Calculated properties

We ran rev-vdW-DF2 on CsTaO3 (R-3) and found that its energy of formation is -2.74 eV per atom. We ran r2SCAN meta-GGA on BaCu (P6/mmm) and found that its net moment is 0.00 μB per atom.